DFT results

According to HSE06, Zr at the In position neighboring Mg at the In position (Zr_In–Mg_In) in bixbyite In2O3 (charge +1, spin 1/2, on the In site with 6 O at a mean 2.18 Å and the In site with 6 O at a mean 2.19 Å, about C1 symmetry, nucleus: In with 5 O at 2.09 to 2.19 Å, 2.58 Å from the atom with the most spin) (remark: the isotropic part lacks core polarization) has an A_iso(¹¹⁵In) of -216 MHz and an anisotropic ¹¹⁵In hyperfine interaction constant b (A∥ = a + 2b) of 1.68 MHz. According to PBEsol on HSE06 geometries, In at the Ga position neighboring Be at the Ga position (In_Ga–Be_Ga) in wurtzite GaN [P63mc] (charge 0, spin 1/2, about C1 symmetry, nucleus: In with 4 N at 2.10 to 2.12 Å, part of the defect, 3.82 Å from the atom with the most spin) (remark: the isotropic part lacks core polarization) has an A_iso(¹¹⁵In) of -9.26 MHz and an anisotropic ¹¹⁵In hyperfine interaction constant b (A∥ = a + 2b) of 0.55 MHz. At the DD-PBE0 on HSE06 geometries level, a P vacancy neighboring S at the P position (V_P–S_P) in zinc blende InP (charge +1, spin 1/2, about C1 symmetry, nucleus: In with 4 P at 2.55 to 2.56 Å, 4.23 Å from the atom with the most spin) (remark: this charge is never the stable one; the isotropic part lacks core polarization) shows an A_iso(¹¹⁵In) of 124 MHz and an anisotropic ¹¹⁵In hyperfine interaction constant b (A∥ = a + 2b) of 6.85 MHz. According to r2SCAN on HSE06 geometries, In at the Hf position neighboring C at the O position (In_Hf–C_O) in m-HfO2 (charge 0, spin 1/2, on the O site with 3 Hf at a mean 2.08 Å, about C1 symmetry, nucleus: In with 5 O at 2.05 to 2.42 Å and 1 C at 2.10 Å, part of the defect, 2.1 Å from the atom with the most spin) (remark: the isotropic part lacks core polarization) has an A_iso(¹¹⁵In) of -385 MHz and an anisotropic ¹¹⁵In hyperfine interaction constant b (A∥ = a + 2b) of 6.55 MHz. According to HSE06, a Se substitutional neighboring an In substitutional (Se_Si–In_Si) in diamond cubic Si (charge 0, spin 1/2, about C3v symmetry, nucleus: In with 3 Si at 2.51 Å and 1 Se at 2.74 Å, part of the defect, 4.12 Å from the atom with the most spin) (remark: probably depends on the cell's size; the isotropic part lacks core polarization) has an A_iso(¹¹⁵In) of 15.7 MHz and an anisotropic ¹¹⁵In hyperfine interaction constant b (A∥ = a + 2b) of 6.19 MHz.